formula & space group & system & theory & remark & result \\
\hline
In$_2$Pt$_3$Sb(010) & No. 63 & 3.5 Å film & GGA-PBEsol & - & surface energy 0.88 J/m² \\
Cu$_2$SiTe$_3$(100) & No. 44 & 4.2 Å film & vdW-DF3-opt1 & doubtful: it includes the strain energy of another functional's geometry & surface energy 0.44 J/m² \\
AgAu$_2$CoIn(11-20) & No. 156 & 4.3 Å film & HSE & - & net magnetic moment 0.38 μB per atom \\
AlAsIn$_6$P$_6$ & No. 160 & zinc-for-indium substitution (site 1 of 6), 1 in 18 & HSE & doubtful & substitution energy 0.94 eV \\
Ca2MgPt4Ge3 & C222 & Cu substituting for Pt (site 2 of 3), 1 in 12 & PET-OMat-S (machine-learned potential) & doubtful & substitution energy 0.91 eV \\
Al$_2$C$_5$Si$_2$Zr$_2$ & No. 166 & germanium-for-carbon substitution (4-fold site), 1 in 15 & MS-PBEl & - & substitution energy 4.51 eV \\
Ag$_4$NbPt & No. 10 & - & r²SCAN & - & volume 16.9 Å³ per atom \\
CSV$_2$ & No. 166 & neutral vanadium vacancy defect, 28-atom cell, from the pure elements & DFT-LDA & doubtful: it includes the strain energy of another functional's geometry & formation energy 2.67 eV \\
Cu$_3$OTi$_3$ & No. 227 & selenium-for-oxygen substitution, 1 in 4 & optPBE-vdW & - & density of states within about 0.4 eV of the Fermi level 0.974 states/eV per atom \\
AuIn$_2$Pd & No. 164 & - & MACE-MPA-0 (machine-learned potential) & - & shear modulus (Hill average) 13.74 GPa; Young's modulus (Hill average) 38.80 GPa; elastic constant C11 76.68 GPa; elastic constant C12 69.82 GPa; elastic constant C13 58.67 GPa; elastic constant C33 149.3 GPa \\
Sr2Ni6Sn & C2/m & - & BLYP & - & volume 17.8 Å³ per atom \\
α-cristobalite germanium(IV) oxide(001) & - & 7.2 Å film & GGA-PBEsol & - & ionization potential 8.06 eV \\
PdV(001) & No. 129 & 17.8 Å film & PET-OMat-S (machine-learned potential) & - & surface energy 1.39 J/m² \\
PtSe$_6$Ta$_2$ & No. 12 & - & HSE & - & calculated band gap 0.00 eV \\
MoNi$_2$ & - & (001)-oriented slab, about 11 Å thick & r²SCAN & - & work function 4.18 eV \\
Ca$_2$Zn$_2$SiGe & P-6m2, hexagonal & - & HSE & doubtful: it includes the strain energy of another functional's geometry & formation energy -0.51 eV per atom \\
NiPt$_2$ & No. 141 & - & r2SCAN+rVV10 & - & net magnetic moment 0.53 μB per atom \\
Pt4S2Se3Te3 & Pm & neutral Se vacancy (site 1 of 3), 24-atom cell & DFT-LDA & - & density of states within about 0.4 eV of the Fermi level 0.332 states/eV per atom \\
2H-chromium disulfide & No. 194 & neutral chromium vacancy defect, 24-atom cell & rVV10 & - & calculated gap between filled and empty levels 0.000 eV \\
CdTe$_8$Zn$_7$ & No. 156 & neutral tellurium vacancy defect (site 8 of 8), 48-atom cell & r²SCAN & - & calculated widest gap near the Fermi level 1.490 eV; calculated gap between filled and empty levels 1.490 eV \\
NTiZr$_2$(010) & No. 71 & 8.1 Å film & vdW-DF-C09 & doubtful: it includes the strain energy of another functional's geometry & surface energy 2.28 J/m² \\
LuBiO4 & P2/c & (010) surface, 10.8 Å film & HSE & doubtful: the cells may differ in a second way, such as a distortion that only some of them made, so their differences needn't come from the stated change & calculated band gap 2.63 eV \\
AuInTe$_3$Zr & - & (010)-oriented slab, about 8 Å thick (on the ordered crystal's own axes) & MS1 & - & density of states within about 0.2 eV of the Fermi level 0.110 states/eV per atom \\
Te$_6$Zr$_5$ & No. 164 & hafnium-for-zirconium substitution (site 4 of 4), 1 in 15 & rev-vdW-DF2 & doubtful: it includes the strain energy of another functional's geometry & substitution energy 0.43 eV \\